Mg₃Rh₂In [Cmmm, no. 65]
functional: r²SCAN
bulk resistivity times mean free path along the axis where the product is largest: 29.5 ×10⁻¹⁶ Ω m²

Sc(OH)3 [R-3]
functional: r²SCAN
hole eff. mass (ab plane): 6.1 mₑ
hole effective mass along the c axis: 9.1 mₑ

K₃HfS₃ [C2/m, no. 12]
functional: r2SCAN+rVV10
closest Hf–S contact distance: 2.38 Å
closest K–S contact distance: 2.99 Å

K₃Sr₂PtO₆ [C2/m, no. 12]
functional: r²SCAN
closest Pt–O contact distance: 2.03 Å
closest Sr–O contact distance: 2.47 Å
closest K–O contact distance: 2.63 Å

MnSO4 [Pmn21]
functional: r2SCAN+U
elastic tensor component C44: 42.3 GPa
elastic tensor component C55: 30.5 GPa
elastic tensor component C66: 31.2 GPa

Sr₂Ga₇Sn [P4̄m2, no. 115]
functional: r²SCAN
plasma frequency: 5.58 eV
rms Fermi velocity ⟨v_F²⟩^(1/2): 10.9 ×10⁵ m/s
ρ·λ: 18.4 ×10⁻¹⁶ Ω m²
ωp,min: 2.44 eV
ħω_p (max): 6.61 eV
ρ × λ (best axis): 13.5 ×10⁻¹⁶ Ω m²

MgFeV(P₂O₇)₂ [P1, no. 1]
functional: r2SCAN+U shifted to the HSE06 gap
RI (long-wavelength limit): 1.69
electronic contribution to the dielectric constant: 2.86
real refractive index (589 nm): 1.74
zero-frequency electronic birefringence Δn(0): 0.062
birefringence value (Δn) at λ = 589 nm: 0.086
E_onset (direct absorption, α = 1/μm): 2.40 eV

Ni₅ZnGa₂ [Cmmm, no. 65]
functional: r²SCAN
computed band-gap energy: 0.00 eV

Nb₂W₅ [R3̄m, no. 166]
functional: r²SCAN
density of states at the Fermi level: 0.41 per eV per atom

Y₈GeP₃Se₄ [R3̄m, no. 166]
functional: r²SCAN
mean atoms-in-molecules (AIM) charge on Y: 1.79 e
mean atoms-in-molecules (AIM) charge on Ge: -2.13 e
mean atoms-in-molecules (AIM) charge on P: -2.03 e
mean atoms-in-molecules (AIM) charge on Se: -1.51 e

Na2BaSiS4 [I-42m]
functional: r2SCAN+rVV10 shifted to the HSE06 gap
RI (long-wavelength limit): 2.03
electronic contribution to the dielectric constant: 4.12
real refractive index (589 nm): 2.09
zero-frequency electronic birefringence Δn(0): 0.023
birefringence value (Δn) at λ = 589 nm: 0.026
reciprocal dispersive power: 23

Ti₄C₂PSe [P6̄m2, no. 187]
functional: r²SCAN
elastic tensor component C11: 331 GPa
elastic tensor component C12: 93.8 GPa
elastic tensor component C13: 110 GPa
elastic tensor component C33: 365 GPa
elastic tensor component C44: 161 GPa

Zr₄FeIr [I422, no. 97]
functional: r²SCAN
closest Zr–Fe contact distance: 2.77 Å
closest Zr–Ir contact distance: 2.77 Å

Li₂CrTiS₄ [P2/m, no. 10]
functional: HSE
computed direct band gap: 1.71 eV

Hf₂Rh₄Pd₂B [I4/mmm, no. 139]
functional: r²SCAN
imaginary part of the dielectric constant due to interband transitions at 3 eV: 23
imaginary part of the dielectric constant due to interband transitions at 5 eV: 10

V₂CSe₂ [P3̄m1, no. 164]
functional: r2SCAN+rVV10
net spin moment: 0.00 μ_B/atom

Li₄FeNbPo₂O₁₂ [P1, no. 1]
functional: r²SCAN
V/N: 10.8 Å³/atom

RbMn₃Sb₅ [P6/mmm, no. 191]
functional: r2SCAN+rVV10
Vzz(Rb): 0.42 ×10²¹ V/m²
quadrupole asymmetry parameter for rubidium: 0.00
Rb quadrupolar coupling constant CQ (absolute value): 1.35 MHz
frequency of the uppermost Rb NQR line: 0.673 MHz
Vzz(Mn): -5.50 ×10²¹ V/m²
quadrupole asymmetry parameter for manganese: 0.20

PrNi₂Sn₂ [I4/mmm, no. 139]
functional: r²SCAN
number of electrons in occupied 5p states per Sn atom: 3.0
barycentre of the filled part of the Sn 5p band referenced to the Fermi energy: -2.94 eV

Cs₂K₄Mg₂O₅ [C2/m, no. 12]
functional: r²SCAN
ΔEf: -1.66 eV atom⁻¹

CrMnAs [P4/nmm, no. 129]
functional: r²SCAN
net spin moment: 0.00 μ_B/atom

Ba₃ScTa₂O₉ [P3̄m1, no. 164]
functional: r²SCAN
number of electrons in occupied 5p states per Ba atom: 5.9
barycentre of the filled part of the Ba 5p band referenced to the Fermi energy: -14.29 eV
number of electrons in occupied 3d states per Sc atom: 1.3
barycentre of the filled part of the Sc 3d band referenced to the Fermi energy: -5.69 eV
number of electrons in occupied 5d states per Ta atom: 2.5
barycentre of the filled part of the Ta 5d band referenced to the Fermi energy: -6.68 eV

tetragonal Mo₂NiB₂
functional: r²SCAN
incompressibility: 312 GPa

AgAsOSe [P2₁, no. 4]
functional: r²SCAN
elastic tensor component C44: 8.7 GPa
elastic tensor component C55: 12.0 GPa
elastic tensor component C66: 8.5 GPa
elastic tensor component C15: 3.2 GPa
elastic tensor component C25: 4.8 GPa
elastic tensor component C35: 5.5 GPa